DFT results

We ran r²SCAN on the 119Sn Mössbauer spectrum of Y4Pd15Sn (P4/mmm) and found that its Sn isomer shift relative to CaSnO$_{3}$ or SnO$_{2}$ is 1.74 mm/s, its ΔE$_{Q}$(Sn) is 0.21 mm/s, its electric field gradient V$_{zz}$ at Sn is -2.53 ×10²¹ V/m² and its quadrupole asymmetry parameter for tin is 0.00. We ran r²SCAN on the 119Sn Mössbauer spectrum of SnZn$_{12}$ (I4/mmm) and found that its Sn isomer shift relative to CaSnO$_{3}$ or SnO$_{2}$ is 3.35 mm/s, its ΔE$_{Q}$(Sn) is 0.13 mm/s, its electric field gradient V$_{zz}$ at Sn is -1.52 ×10²¹ V/m² and its quadrupole asymmetry parameter for tin is 0.00. When the 119Sn Mössbauer spectrum of K2SnCl4 (Cmmm) is calculated with r²SCAN+rVV10, the Sn isomer shift relative to CaSnO$_{3}$ or SnO$_{2}$ is 4.38 mm/s, the ΔE$_{Q}$(Sn) is -0.27 mm/s, the electric field gradient V$_{zz}$ at Sn is 3.07 ×10²¹ V/m² and the quadrupole asymmetry parameter for tin is 0.56. We ran r²SCAN on the 119Sn Mössbauer spectrum of Cu$_{5}$S$_{7}$Sn$_{2}$ (C2) and found that its Sn isomer shift relative to CaSnO$_{3}$ or SnO$_{2}$ is 1.72 mm/s, its ΔE$_{Q}$(Sn) is -0.76 mm/s, its electric field gradient V$_{zz}$ at Sn is 9.14 ×10²¹ V/m² and its quadrupole asymmetry parameter for tin is 0.05. We ran r²SCAN on the 119Sn Mössbauer spectrum of La$_{10}$P$_{3}$Sn$_{3}$ (P$\bar{6}$2m) and found that its Sn isomer shift relative to CaSnO$_{3}$ or SnO$_{2}$ is 1.90 mm/s, its ΔE$_{Q}$(Sn) is -0.50 mm/s, its electric field gradient V$_{zz}$ at Sn is 5.96 ×10²¹ V/m² and its quadrupole asymmetry parameter for tin is 0.16. When the 119Sn Mössbauer spectrum of Mn4Pt15Sn (P4/mmm) is calculated with r²SCAN, the Sn isomer shift relative to CaSnO$_{3}$ or SnO$_{2}$ is 1.40 mm/s, the ΔE$_{Q}$(Sn) is -0.17 mm/s, the electric field gradient V$_{zz}$ at Sn is 2.11 ×10²¹ V/m² and the quadrupole asymmetry parameter for tin is 0.00. When the 119Sn Mössbauer spectrum of Au$_{3}$Ba$_{2}$Ga$_{4}$Sn (P$\bar{4}$m2) is calculated with r²SCAN, the Sn isomer shift relative to CaSnO$_{3}$ or SnO$_{2}$ is 2.19 mm/s, the ΔE$_{Q}$(Sn) is 1.36 mm/s, the electric field gradient V$_{zz}$ at Sn is -16.4 ×10²¹ V/m² and the quadrupole asymmetry parameter for tin is 0.00. When the 119Sn Mössbauer spectrum of CaGaSn2 (P4/mmm) is calculated with r²SCAN, the Sn isomer shift relative to CaSnO$_{3}$ or SnO$_{2}$ is 2.39 mm/s, the ΔE$_{Q}$(Sn) is -1.05 mm/s, the electric field gradient V$_{zz}$ at Sn is 11.9 ×10²¹ V/m² and the quadrupole asymmetry parameter for tin is 0.64. We ran r²SCAN on the 119Sn Mössbauer spectrum of Ba$_{2}$Ga$_{3}$In$_{4}$Sn (P$\bar{4}$m2) and found that its Sn isomer shift relative to CaSnO$_{3}$ or SnO$_{2}$ is 2.30 mm/s, its ΔE$_{Q}$(Sn) is 1.09 mm/s, its electric field gradient V$_{zz}$ at Sn is -13.2 ×10²¹ V/m² and its quadrupole asymmetry parameter for tin is 0.00. We ran r²SCAN+rVV10 on the 119Sn Mössbauer spectrum of BiSc$_{4}$SnTe$_{2}$ (P2/m) and found that its Sn isomer shift relative to CaSnO$_{3}$ or SnO$_{2}$ is 1.88 mm/s, its ΔE$_{Q}$(Sn) is 0.04 mm/s, its electric field gradient V$_{zz}$ at Sn is -0.49 ×10²¹ V/m² and its quadrupole asymmetry parameter for tin is 0.36. When the 119Sn Mössbauer spectrum of Ag$_{2}$LaSn (P6$_{3}$/mmc) is calculated with r²SCAN, the Sn isomer shift relative to CaSnO$_{3}$ or SnO$_{2}$ is 1.78 mm/s, the ΔE$_{Q}$(Sn) is 0.43 mm/s, the electric field gradient V$_{zz}$ at Sn is -5.24 ×10²¹ V/m² and the quadrupole asymmetry parameter for tin is 0.00. We ran r²SCAN on the 119Sn Mössbauer spectrum of CaNSnY$_{2}$ (P4/mmm) and found that its Sn isomer shift relative to CaSnO$_{3}$ or SnO$_{2}$ is 1.63 mm/s, its ΔE$_{Q}$(Sn) is -0.20 mm/s, its electric field gradient V$_{zz}$ at Sn is 2.41 ×10²¹ V/m² and its quadrupole asymmetry parameter for tin is 0.00. When the 119Sn Mössbauer spectrum of Ca$_{3}$S$_{8}$SnSr$_{3}$ (R$\bar{3}$m) is calculated with r²SCAN+rVV10, the Sn isomer shift relative to CaSnO$_{3}$ or SnO$_{2}$ is 1.07 mm/s, the ΔE$_{Q}$(Sn) is -0.04 mm/s, the electric field gradient V$_{zz}$ at Sn is 0.52 ×10²¹ V/m² and the quadrupole asymmetry parameter for tin is 0.00. When the 119Sn Mössbauer spectrum of magnesium metastannate (MgSnO$_{3}$) (R3c) is calculated with r²SCAN, the Sn isomer shift relative to CaSnO$_{3}$ or SnO$_{2}$ is 0.15 mm/s, the ΔE$_{Q}$(Sn) is -0.21 mm/s, the electric field gradient V$_{zz}$ at Sn is 2.49 ×10²¹ V/m² and the quadrupole asymmetry parameter for tin is 0.00. When the 119Sn Mössbauer spectrum of BaSr2SnN (P4/mmm) is calculated with r²SCAN+rVV10, the Sn isomer shift relative to CaSnO$_{3}$ or SnO$_{2}$ is 1.92 mm/s, the ΔE$_{Q}$(Sn) is 0.23 mm/s, the electric field gradient V$_{zz}$ at Sn is -2.76 ×10²¹ V/m² and the quadrupole asymmetry parameter for tin is 0.00. When the 119Sn Mössbauer spectrum of AlCa$_{8}$Sn$_{2}$ (Immm) is calculated with r²SCAN, the Sn isomer shift relative to CaSnO$_{3}$ or SnO$_{2}$ is 1.74 mm/s, the ΔE$_{Q}$(Sn) is 0.60 mm/s, the electric field gradient V$_{zz}$ at Sn is -7.28 ×10²¹ V/m² and the quadrupole asymmetry parameter for tin is 0.10.